[r²SCAN+rVV10] restructured bare (001) surface of monoclinic ZrO2 following uptake of 16.8 HF per nm², 1.07 nm² cell (remark: a rebuilt layer, which a real surface needn't reach): mean Bader charge before the modification (surface Zr bonded to 3 F of the added atoms) = 2.62 e, mean Bader charge after the modification (surface Zr bonded to 3 F of the added atoms) = 2.77 e, mean length of the intact back bonds to O before the modification (surface Zr bonded to 3 F of the added atoms) = 2.153 Å, mean length of the intact back bonds to O after the modification (surface Zr bonded to 3 F of the added atoms) = 2.154 Å
[r²SCAN+rVV10] Au(100) surface carrying 3.0 adsorbed fluorine atoms per nm², with no termination before adsorption, reaction F(g) → F(surface), 1.34 nm² cell (remark: this method missed its lab check): mean reaction energy (from zero up to this coverage) = -3.13 eV
[r²SCAN ΔSCF] alpha-Al2O3 (R-3c), N on O's site next to Zr on Al's site, charge 0, atom: N with 3 Al at 1.84 to 1.94 Å and 1 Zr at 1.91 Å, part of the defect (remark: such values missed their lab check): core-level N 1s binding-energy shift (relative to N on O's site at charge -1) = 0.96 eV, initial-state part of the N 1s shift (relative to N on O's site at charge -1) = 1.29 eV, final-state (screening) part of the N 1s shift (relative to N on O's site at charge -1) = -0.33 eV
[HSE06 ΔSCF on r²SCAN+rVV10 geometries] hydroxylated monoclinic HfO2(-111), with 2.3 terminal OH and 2.3 bridging OH per nm², C atom (bonded to 3 H and C; one of 12 alike) of intact adsorbed Hf(OtBu)4, coverage 0.57 per nm² (remark: its lab check passed, but had no case like this): core-level C 1s binding energy (from the vacuum level of the adsorbate-free surface, calibrated to one measured line) = 289.46 eV
[PBEsol on r²SCAN geometries] excess Ir atom in non-crystalline Sc2O3, charge +1, Fermi level at mid-gap, mean over cells' lowest sites (remark: not checked against measurements; a learned potential made the glass): solution energy (against bulk Ir) = 2.60 eV, solution energy (against a free Ir atom) = -5.78 eV
[ωB97X-D3(BJ)] first-order saddle point on the gas-phase protolysis pathway from IrF6 + CH3SH to Ir(CH3S)F5 + HF, quartet path, step 2 of 2: H-F distance (bond that the reaction forms) = 0.97 Å, H-F Mayer bond order (bond that the reaction forms) = 0.84
[r²SCAN] TaN (Fm-3m), substrate-free layer, 3.08 nm thick, parallel to the (100) plane, 14 atomic layers, 300 K, current along [001] (remark: not checked against measurements; partly reconstructed from the ideal cut): ballistic conductance per width = 51.1 G₀/nm, ballistic conductance per cross-sectional area = 1.29 ×10¹⁵ S/m², ratio to the bulk's ballistic conductance per area = 0.866, ratio to the bulk's conductivity (at the same constant relaxation time) = 0.760
[DD-PBE0 on HSE06 geometries] diamond cubic Si (Fd-3m), substitutional Sn atom next to a substitutional Se atom, charge +1, spin 1/2, about C3v symmetry, nucleus: Si with 4 Si at 2.36 Å, 5.81 Å from the atom with the most spin, mean of 6 alike (remark: probably depends on the cell's size): net spin on the atom (in its Voronoi cell) = 0.007 electrons
[r²SCAN] ZnInGaO4 (R3m), Mn on Zn's site, ordered model, charge +1, 4 unpaired electrons: on-site force constant of Mn (softest direction) = 13.7 eV/Å², on-site force constant of Mn (intermediate direction) = 13.7 eV/Å², on-site force constant of Mn (stiffest direction) = 22.0 eV/Å²
[HSE06 ΔSCF on r²SCAN+rVV10 geometries] hydroxylated anatase TiO2(001) surface (4.7 terminal OH/nm²), N atom (in C7H11NTi; bonded to 2 C and Ti) of the adsorbed product of the step O-H* + O-Ti(C5H5)(NMe2)2* → (O)2Ti(C5H5)(NMe2)* + HNMe2 (earlier: TiCp(NMe2)3 binds at O-H and loses NMe2 as HNMe2), coverage 0.78 per nm² (remark: not checked against measurements; the real surface's full reconstruction is left out; the product may have lower forms): core-level N 1s binding-energy shift (relative to N bonded to 2 C and Ti in gaseous TiCp(NMe2)3) = 0.17 eV
[LAK on r²SCAN geometries] amorphous In-Ga-Zn oxide (In:Ga:Zn = 2:1:1), O atom (neighbours Zn at 2.01 Å (which has 4 O), In at 2.16 Å (5 O), In at 2.23 Å (5 O), In at 2.31 Å (6 O); 2.75 Å from the defect) at an O vacancy with one H 2.3 Å away (charge 0; as H on metal; the missing O was bonded to 4 In; the metals nearest to the vacant site are In at 1.9 Å, In at 2.3 Å, In at 2.6 Å, In at 2.8 Å and In at 3.5 Å) (remark: not checked against measurements; a learned potential made the glass; this form is never the stable one in HSE06): isotropic ¹⁷O hyperfine coupling = -36.9 MHz, principal ¹⁷O hyperfine value (smallest in size) = -31.0 MHz, principal ¹⁷O hyperfine value (middle in size) = -31.2 MHz, principal ¹⁷O hyperfine value (largest in size) = -48.6 MHz
[r²SCAN] TiSi2 (Fddd), free-standing 0.87 nm thick (111) film, with a the shortest axis and c the longest, 14 atomic layers, both faces Si-terminated and cut 0.28 Å above the next Si layer, with 4.4 F atoms/nm² adsorbed in an ordered layer on the top face: height of F above the film's highest atom = 1.00 Å, shortest distance from adsorbed F to Si = 1.62 Å
[harmonic transition-state theory on rev-vdW-DF2] dissociation of adsorbed SiH2 into adsorbed SiH and H on the Si/Ti-terminated Ti5Si3(0001) surface (remark: this method missed its lab check on barriers; the program warned about an electronic state; the barrier may be too low, as DFT didn't follow the whole path): log10 of the forward rate constant in s⁻¹ (200 °C) = 9.8, log10 of the forward rate constant in s⁻¹ (300 °C) = 10.5, log10 of the forward rate constant in s⁻¹ (400 °C) = 10.9, log10 of the backward rate constant in s⁻¹ (300 °C, per site at unit coverages) = 2.6
[r²SCAN ΔSCF] gallium zinc oxide (amorphous, 1 Ga per 2 Zn), O atom (neighbours Zn at 1.89 Å (which has 4 O), Zn at 1.92 Å (4 O), Zn at 1.94 Å (3 O), Zn at 2.14 Å (4 O); 3.03 Å from the defect) at interstitial H (charge -1; as H on metal; nearest metals Zn at 1.6 Å, Zn at 2.0 Å, Zn at 2.7 Å, Zn at 2.9 Å and Zn at 3.0 Å) (remark: not checked against measurements; a learned potential made the glass; usually not the lowest form at this charge; includes a lasting rearrangement of the glass; without the cell's charged background, about 0.2 eV higher per unit of positive charge): core-level O 1s binding-energy shift (relative to its element's mean in the defect-free film) = -0.12 eV
[G0W0@ωB97X-D3(BJ)//ωB97X-D3(BJ)] gaseous Rh(PF3)2, name: bis(trifluorophosphine)rhodium (remark: not checked against measurements): binding energy of occupied level 19 (counted from the highest, with levels of like energy grouped) = 38.1 eV, binding energy of occupied level 20 (counted from the highest, with levels of like energy grouped) = 39.6 eV
[ωB97M-V/SMD//B3LYP-D4] the aqueous cleavage of the Si-H bond of SiH(SiH3)2-H (a cluster model of silicon) by OH⁻, 2 further explicit waters, etchant at 1 mol/L, associative path (remark: this method missed its lab check; no saddle was found, so a constrained structure stands in for it): electronic energy of the second transition state relative to the separated reactants (Si-H breaks) = 4.5 kJ/mol
[PBEsol ΔSCF on r²SCAN+rVV10 geometries] bare Cu(111), C atom (bonded to 3 H and C) of intact adsorbed RuCpEt(CO)2, coverage 1.14 per nm² (remark: its lab check passed, but had no case like this): core-level C 1s binding energy (from the Fermi level, calibrated to one measured line) = 284.29 eV
[r²SCAN+rVV10] α-In2Se3-type monolayer of In2S2Se (S-In-S-In-Se from the bottom), the polar form is the one with its fourfold metal below, in the reversed form with its fourfold metal above, on the polar form's lattice (remark: not checked against measurements): shortest In-S distance (In with 6 neighbors) = 2.55 Å, longest In-S distance (In with 6 neighbors) = 2.78 Å, In-S distance (In with 4 neighbors) = 2.38 Å, In-Se distance (In with 4 neighbors) = 2.61 Å
[r²SCAN] RuAl (Pm-3m), Sb migration by the vacancy mechanism, on Al's site, paired with a vacancy of Al, rich limits set by the pure elements or spontaneous vacancies, ignoring other compounds (remark: this method missed its lab check; a structure wasn't relaxed in its final electronic state; the vacancy wasn't relaxed in its final electronic state; diffusion in real samples may be far faster): activation energy of diffusion with equilibrium vacancies (Ru-rich) = 5.68 eV, activation energy of diffusion with equilibrium vacancies (Al-rich) = 7.10 eV
[TASK on r²SCAN geometries] S-doped GaAlAs2 (P-4m2, 1.4×10²¹ cm⁻³, 6.25% of As sites substituted), ordered alloy, periodic array of neutral dopants, at the undoped r2SCAN lattice, no spin-orbit coupling (remark: not checked against measurements): energy of the conduction valley at Γ relative to the band edge (undoped host) = 0.159 eV, change on doping in the energy of the conduction valley at Γ relative to the band edge = -0.092 eV, energy of the conduction valley at 0.94 of the way from Γ to M relative to the band edge (undoped host) = 0.352 eV, change on doping in the energy of the conduction valley at 0.94 of the way from Γ to M relative to the band edge = 0.054 eV
[optB86b-vdW on r²SCAN geometries] Nb4N3 (I4/mmm), Sn migration by the interstitial mechanism (remark: not checked against measurements): migration barrier (within the (001) plane) = 2.98 eV, upper bound on the migration barrier (in all three dimensions) = 3.92 eV, solution energy at the highest saddle (against bulk Sn) = 10.14 eV
[RPBE on r²SCAN geometries] Mo (Im-3m), Y on Mo's site (remark: not checked against measurements): solution energy (against bulk Y) = 1.52 eV
[LC-ωPBE] SiO2 on Si0.75Ge0.25(110) strained to the silicon lattice, Si dangling bond (backed by three Si, a centre of the Pb family) near the interface, 0.9 Å into the Si0.75Ge0.25 from interface 1, total charge 0, reaction: Si• + NH3 → Si-NH2 + H (remark: one path at one site in one model; the bonds that change differ from those named; the released atom ends up bonded, not free; the products have a lower arrangement; not checked against measurements): reverse barrier = 0.33 eV
[LAK on r²SCAN geometries] amorphous In-Ga-Zn-O (In:Ga:Zn = 2:3:1), Zn atom (bonded to 4 O; 3.22 Å from the defect) at an O vacancy (charge 0; the missing O was bonded to 2 Ga and 1 Zn; nearest metals Ga at 1.5 Å, Zn at 1.8 Å, In at 2.5 Å, Ga at 3.0 Å and Zn at 3.2 Å) (remark: such values missed their lab check; a learned potential made the glass): quadrupole coupling C_Q of ⁶⁷Zn = -29.7 MHz